Calculated properties

Task: estimate the DFT (r2SCAN) result for the rhombohedral TiSnF6(01-12) surface [R-3, no. 148].
Answer: surface energy γ 0.08 J m⁻²

Task: estimate the DFT (r2SCAN) result for the NiAs-type beryllium telluride(10-10) surface [P63/mmc, no. 194] (remark: perhaps lowered by a distortion).
Answer: surface energy γ 0.12 J m⁻²

Task: estimate the DFT (r2SCAN) result for the monoclinic Ac2Te3S2(10-1) surface [C2, no. 5].
Answer: surface energy γ 0.28 J m⁻²

Task: estimate the r²SCAN+rVV10 result for the rhombohedral Sb2As2Te5S(11-20) surface [R3m, no. 160].
Answer: surface energy γ 0.43 J m⁻²

Q: What does r²SCAN+rVV10 give for the (20-1) surface of In4GaN5 [P21]?
A: The surface energy γ is 1.75 J m⁻².

Task: estimate the r²SCAN+rVV10 result for the orthorhombic YGe2Si(041) surface [Cmcm, no. 63].
Answer: surface energy γ 1.09 J m⁻²

Q: What does DFT (r2SCAN) give for the orthorhombic cobalt(III) oxide(211) surface [Pbcn, no. 60] (spin-unpolarized)?
A: The surface energy γ is 2.34 J m⁻².

Q: What does r²SCAN+rVV10 give for the monoclinic KSbS2(111) surface [C2/c, no. 15]?
A: The surface energy γ is 0.32 J m⁻².

Q: What does DFT (r2SCAN) give for the (11-21) surface of Ag2PdO3 [P63cm] (remark: may be polar)?
A: The surface energy γ is 0.88 J m⁻².

Task: estimate the DFT (r2SCAN) result for the rhombohedral Co7Pt6(10-11) surface [R-3m, no. 166].
Answer: surface energy γ 1.94 J m⁻²

Q: What does DFT (r2SCAN) give for the (110) surface of Sr2Si5N8 [Cc] (remark: may be polar)?
A: The surface energy γ is 2.11 J m⁻².

Task: estimate the DFT (r2SCAN) result for the rhombohedral Rb3KLi2Fe2F12(11-20) surface [R3m, no. 160].
Answer: surface energy γ 0.37 J m⁻²

Q: What does DFT (r2SCAN) give for the orthorhombic HgGa2GeP4(100) surface [Pmn21, no. 31]?
A: The surface energy γ is 0.66 J m⁻².

Task: estimate the r²SCAN+rVV10 result for the orthorhombic Ag2S3(111) surface [Fdd2, no. 43].
Answer: surface energy γ 0.35 J m⁻²

Q: What does r²SCAN+rVV10 give for the tetragonal Mg4Cd3ZnTe8(102) surface [P-4, no. 81]?
A: The surface energy γ is 0.43 J m⁻².

Task: estimate the DFT (r2SCAN) result for the tetragonal tantalum disilicide(105) surface [I4/mmm, no. 139].
Answer: surface energy γ 2.09 J m⁻²